Simulation summary

## Si(111):H with one H per top Si, etch step (*Si)GeH2F + HF(g) → *SiH + GeH2F2(g) (HF breaking the last Ge-Si back bond), 1.15 nm² supercell
ωB97M-V//r²SCAN+rVV10 with a CCSD(T) cluster correction results
remark: not checked against measurements
adsorption energy E_ads prior to reaction, with negative values for exothermic adsorption: -0.38 eV
reaction energy at infinite separation of both reactants and products: -0.15 eV
reaction energy before product desorption, relative to the separated reactants: -0.28 eV
energy of the desorbed gaseous product relative to its adsorbed state: 0.13 eV

## α-cristobalite SiO2(101) with 4.9 Q3 silanols (single Si-OH) per nm², reaction O-HfCl3* + H → O-HfCl2* + HCl (ligand's removal by a hydrogen atom; following O-H* + HfCl4 → O-HfCl3* + HCl; the grafted Hf is bonded to one O and one OH of the surface), 1.63 nm² supercell
HSE06-D3(BJ)//r²SCAN+rVV10 results
remark: not checked against measurements
E_ads of the unreacted molecule (negative = bound): 0.01 eV
E_rxn (separated products vs. separated reactants): 0.83 eV
reaction energy at the most stable site found, from separated reactants to separated products: 0.77 eV
reaction energy ΔE, separated reactants → adsorbed products (before desorption): 0.37 eV
energy needed to release the adsorbed product into the gas phase: 0.46 eV